{"formula": "BiVO4 (110) (C2/c) on Nb2O5 (001) (C2/c)", "xc": "r2SCAN+rVV10", "interfacial work of separation [J m-2]": 0.901, "shortest interfacial contact distance [Å]": 2.02, "interfacial dipole shift [eV]": -1.20}
{"formula": "Ni3C (01-12) (R-3c) on BAs (110) (F-43m)", "xc": "r2SCAN+rVV10", "remark": "this method failed a lab check: work of separation", "interfacial work of separation [J m-2]": 2.89}
{"formula": "Cr (110) on Al-terminated Ti3AlC2 (0001)", "xc": "r2SCAN+rVV10", "interfacial work of separation [J m-2]": 3.47, "film–substrate separation [Å]": 2.15}
{"formula": "RbBr (100) (Fm-3m) on IrF3 (10-14) (R-3c), lattice match 2", "xc": "r2SCAN+rVV10", "interfacial work of separation [J m-2]": 1.15, "shortest interfacial contact distance [Å]": 2.45, "interfacial dipole shift [eV]": -3.48}
{"formula": "MoO2 (100) (P42/mnm) on Pd (111) (Fm-3m), lattice match 2", "xc": "r2SCAN+rVV10", "interfacial work of separation [J m-2]": 1.73, "shortest interfacial contact distance [Å]": 2.00, "Φ(MoO2) − Φ(Pd) [eV]": 0.853}
{"formula": "P42/mnm SnO2(110) on R-3m SrNiF6(10-10)", "xc": "r2SCAN+rVV10", "interfacial work of separation [J m-2]": 0.632, "shortest interfacial contact distance [Å]": 2.11, "interfacial dipole shift [eV]": 0.219}
{"formula": "BaNb4O6 (001) (P4/mmm) on SrHfO3 (010) (Pnma)", "xc": "r2SCAN+rVV10", "remark": "this method failed a lab check: work of separation", "interfacial work of separation [J m-2]": 2.81}
{"formula": "InP (111)B (F-43m) on Al2O3 (0001) (R-3c)", "xc": "r2SCAN+rVV10", "interfacial work of separation [J m-2]": 1.20, "shortest interfacial contact distance [Å]": 2.10, "interfacial dipole shift [eV]": -0.195}
{"formula": "SrSb2O6 (11-20) (P-31m) on ThO2 (111) (Fm-3m)", "xc": "r2SCAN+rVV10", "interfacial work of separation [J m-2]": 1.41, "shortest interfacial contact distance [Å]": 1.94, "interfacial dipole shift [eV]": 1.44}
{"formula": "In (110) (I4/mmm) on SrS (100) (Fm-3m)", "xc": "r2SCAN+rVV10", "remark": "this method failed a lab check: work of separation", "interfacial work of separation [J m-2]": 0.438}
{"formula": "Ir (111) on SnO2 (100)", "xc": "r2SCAN+rVV10", "remark": "this method failed a lab check: a work of adhesion's change between two substrates", "interfacial work of separation [J m-2]": 1.62, "W_ad (capped at 2γ_metal) [J m-2]": 1.62, "contact angle [°]": 116}
{"formula": "Ru7B3 (0001) (P63mc) on CdCl2 (0001) (R-3m)", "xc": "r2SCAN+rVV10", "remark": "this method failed a lab check: work of separation", "interfacial work of separation [J m-2]": 0.782}
{"formula": "Ti8C5 (0001) (R-3m) on AlGaN2 (010) (Pmc21) [wurtzite (10-10)]", "xc": "r2SCAN+rVV10", "remark": "this method failed a lab check: work of separation", "interfacial work of separation [J m-2]": 4.05}
{"formula": "Nb (110) on Sr2TiO4 (001)", "xc": "r2SCAN+rVV10", "remark": "this method failed a lab check: a work of adhesion's change between two substrates", "interfacial work of separation [J m-2]": 1.37, "W_ad (capped at 2γ_metal) [J m-2]": 1.37, "contact angle [°]": 117}
{"formula": "Fe (111) (Im-3m) on Cs2SnCl6 (111) (Fm-3m)", "xc": "r2SCAN+rVV10", "remark": "this method failed a lab check: work of separation", "interfacial work of separation [J m-2]": 1.36}
{"formula": "NaI (100) (Fm-3m) on Bi12GeO20 (100) (I23)", "xc": "r2SCAN+rVV10", "interfacial work of separation [J m-2]": 0.521, "shortest interfacial contact distance [Å]": 2.28, "interfacial dipole shift [eV]": 0.459}
{"formula": "Cd (10-10) (P63/mmc) on BAs (110) (F-43m)", "xc": "r2SCAN+rVV10", "remark": "this method failed a lab check: work of separation", "interfacial work of separation [J m-2]": 1.01}
{"formula": "YGe (111) (Cmcm) on ZnCl2 (100) (Pna21)", "xc": "r2SCAN+rVV10", "remark": "this method failed a lab check: work of separation", "interfacial work of separation [J m-2]": 1.14}
{"formula": "NaF (100) (Fm-3m) on Ca2SnO4 (010) (Pbam), lattice match 2", "xc": "r2SCAN+rVV10", "interfacial work of separation [J m-2]": 1.05, "shortest interfacial contact distance [Å]": 2.09, "interfacial dipole shift [eV]": -1.76}
{"formula": "Fm-3m Ir(110) on Pm-3m Cu3Au(110), fit 3", "xc": "r2SCAN+rVV10", "interfacial work of separation [J m-2]": 5.18, "shortest interfacial contact distance [Å]": 2.59, "Φ(Ir) − Φ(Cu3Au) [eV]": 0.751}
{"formula": "ZrO2 (001) (P42/nmc) on Ta3I7 (001) (Cmce)", "xc": "r2SCAN+rVV10", "interfacial work of separation [J m-2]": 0.183, "shortest interfacial contact distance [Å]": 3.18, "interfacial dipole shift [eV]": 0.508}
{"formula": "SrO (100) (Fm-3m) on Pb2ZrTiO6 (110) (I4mm) [perovskite (100)]", "xc": "r2SCAN+rVV10", "interfacial work of separation [J m-2]": 1.15, "shortest interfacial contact distance [Å]": 1.94, "interfacial dipole shift [eV]": -2.30}
{"formula": "I4/mmm In(001) on P212121 KAs(001)", "xc": "r2SCAN+rVV10", "remark": "this method failed a lab check: work of separation", "interfacial work of separation [J m-2]": 0.447}
{"formula": "SnSe2 (0001) (P-3m1) on Bi2Te3 (0001) (R-3m)", "xc": "r2SCAN+rVV10", "interfacial work of separation [J m-2]": 0.231, "shortest interfacial contact distance [Å]": 3.62, "interfacial dipole shift [eV]": 0.197}